DFT results

Task: estimate the r2SCAN result for cubic CaGeF₆ (Fm-3m).
Answer: theoretical VBM–CBM gap 7.37 eV

Task: estimate the QSGW result for MgAl2Se4 (I-42m) (+1.5% biaxial strain in the (001) plane).
Answer: theoretical VBM–CBM gap 4.01 eV

Q: What does SCAN+rVV10 give for KH2N (P21/m)?
A: The theoretical VBM–CBM gap is 2.73 eV.

Q: What does HSE03 give for monoclinic InAl₂NSb₂ (Cm)?
A: The theoretical VBM–CBM gap is 0.00 eV.